[HSE06] rhombohedral ZnInGaO₄ (indium gallium zinc oxide) in R3m, rhombohedral, substitutional cobalt impurity at the zinc site (remark: a charge may not be stable; this method missed its lab check): highest stable charge state = 2 e
[r2SCAN with HSE06 band edges] 4H-SiC in P63mc, Be on C's site, on the 2a site with 4 Si neighbours at a mean 1.89 Å (remark: a further charge may be stable): highest stable charge state = 4 e, lower end of the stable charge-state range = -2 e
[HSE06] rhombohedral BTO, substitutional gallium impurity at the titanium site (remark: not checked against measurements): highest stable charge state = 1 e, lower end of the stable charge-state range = -1 e
[HSE06] isolated Au adatom on a freestanding 2H-phase MoS₂ monolayer biaxially stretched by 4%: most positive stable charge state = 1 e, lowest accessible stable charge state q = 0.00 e
[r2SCAN with HSE06 band edges] anosovite-type tantalum(V) nitride, substitutional copper impurity at the tantalum site, on the 8f site with 6 N neighbours at a mean 2.09 Å (remark: this method missed its lab check): highest stable charge state = 2 e
[HSE06] B3 aluminum phosphide, substitutional zirconium impurity at the aluminum site (remark: a further charge may be stable; this method missed its lab check): highest stable charge state = 1 e, lower end of the stable charge-state range = 0.00 e
[DD-RSH-CAM] α-gallium(III) oxide, aluminum interstitial (remark: a further charge may be stable; a lower state may be missing; this method missed its lab check): highest stable charge state = 3 e, lower end of the stable charge-state range = 0.00 e
[DD-RSH-CAM] anatase (titanium dioxide), substitutional rhenium impurity at the titanium site: highest stable charge state = 3 e, lower end of the stable charge-state range = -1 e
[HSE06] CuAu-ordered Ga₀.₅Al₀.₅As in P-4m2, tetragonal, substitutional chromium impurity at the aluminum site, an ordered alloy (remark: this method missed its lab check): highest stable charge state = 1 e
[r2SCAN with HSE06 band edges] C40 molybdenum disilicide, substitutional nitrogen impurity at the silicon site (remark: a further charge may be stable; this method missed its lab check): highest stable charge state = 0.00 e
[DD-RSH-CAM] beta-Si3N4 in P63/m, interstitial P (remark: a lower state may be missing; a further charge may be stable; the carriers may be the host's own; a charge may not be stable; this method missed its lab check): highest stable charge state = 3 e
[r2SCAN with HSE06 band edges] zinc-blende ZnSe, substitutional ruthenium impurity at the zinc site: highest stable charge state = 2 e, lower end of the stable charge-state range = -1 e
[HSE06] cubic aluminum arsenide, sodium interstitial (remark: a lower state may be missing; this method missed its lab check): highest stable charge state = 1 e, lower end of the stable charge-state range = 0.00 e
[DD-RSH-CAM] romarchite (tin monoxide), potassium interstitial (remark: a lower state may be missing; this method missed its lab check): highest stable charge state = 1 e, lower end of the stable charge-state range = 0.00 e
[r2SCAN with HSE06 band edges] zinc-blende boron phosphide, substitutional silicon impurity at the phosphorus site (remark: this method missed its lab check): highest stable charge state = 0.00 e, lower end of the stable charge-state range = -1 e
[DD-RSH-CAM] hexagonal La2O3 in P-3m1, interstitial Ag (remark: a further charge may be stable; a lower state may be missing; this method missed its lab check): highest stable charge state = 3 e, lower end of the stable charge-state range = -1 e
[HSE06] trigonal Te in P3121, interstitial N (remark: a lower state may be missing; this method missed its lab check): highest stable charge state = 0.00 e, lower end of the stable charge-state range = -1 e
[DD-RSH-CAM] cubic MgO (magnesium oxide) in Fm-3m, cubic, substitutional erbium impurity at the magnesium site (remark: a further charge may be stable; this method missed its lab check): highest stable charge state = 1 e, lower end of the stable charge-state range = 0.00 e
[HSE06] monoclinic ordered In₀.₁₂₅Al₀.₈₇₅N in Cm, monoclinic, substitutional chromium impurity at the aluminum site, an ordered alloy, on the 4b site with 4 N neighbours at a mean 1.89 Å (remark: a charge may not be stable; this method missed its lab check): highest stable charge state = 2 e
[HSE06] ZrO2 in P42/nmc, P on O's site (remark: not checked against measurements): highest stable charge state = 7 e, lower end of the stable charge-state range = -1 e
[r2SCAN+rVV10 with HSE06 band edges] wurtzite cadmium selenide, zinc interstitial (remark: a further charge may be stable; a lower state may be missing; the guest may have taken a host atom's site): highest stable charge state = 2 e
[DD-RSH-CAM] alpha-germanium selenide in Pnma, orthorhombic, substitutional lanthanum impurity at the germanium site (remark: a further charge may be stable; this method missed its lab check): highest stable charge state = 1 e, lower end of the stable charge-state range = 0.00 e
[r2SCAN+rVV10 with HSE06 band edges] tungstenite (tungsten disulfide) in P6₃/mmc, hexagonal, lithium interstitial (remark: a lower state may be missing): highest stable charge state = 1 e, lower end of the stable charge-state range = 0.00 e
[HSE06] rhombohedral YOF in R-3m, Mg on Y's site (remark: the carriers may be the host's own; a charge may not be stable; a further charge may be stable; not checked against measurements): highest stable charge state = 2 e
[r2SCAN with HSE06 band edges] B-niobium(V) oxide in C2/c, monoclinic, sodium interstitial (remark: a lower state may be missing; a further charge may be stable): highest stable charge state = 1 e, lower end of the stable charge-state range = 0.00 e
[r2SCAN+rVV10 with HSE06 band edges] α-GeTe in R3m, N on Te's site (remark: this method missed its lab check): highest stable charge state = 0.00 e, lower end of the stable charge-state range = -1 e
[HSE06] polar orthorhombic hafnia in Pca2₁, orthorhombic, substitutional yttrium impurity at the hafnium site (remark: not checked against measurements): highest stable charge state = 1 e, lower end of the stable charge-state range = -1 e
[r2SCAN with HSE06 band edges] germanium-I, tantalum at a substitutional site (remark: a further charge may be stable; this method missed its lab check): highest stable charge state = 0.00 e, lower end of the stable charge-state range = -1 e
[DD-RSH-CAM] rutile SnO2 in P42/mnm, S on O's site (remark: a further charge may be stable): highest stable charge state = 6 e, lower end of the stable charge-state range = 0.00 e
[HSE06] ferroelectric lithium niobate in R3c, rhombohedral, zinc interstitial (remark: a lower state may be missing; the guest may have taken a host atom's site; a further charge may be stable; this method missed its lab check): highest stable charge state = 2 e
[r2SCAN+rVV10 with HSE06 band edges] 1T-hafnium disulfide in P-3m1, trigonal, magnesium interstitial (remark: a further charge may be stable; a lower state may be missing): highest stable charge state = 2 e, lower end of the stable charge-state range = 0.00 e
[r2SCAN with HSE06 band edges] ScAl7N8 in Cm, Co on Al's site, an ordered alloy, on the 2a site with 4 N neighbours at a mean 1.91 Å (remark: the carriers may be the host's own; a charge may not be stable; this method missed its lab check): highest stable charge state = 2 e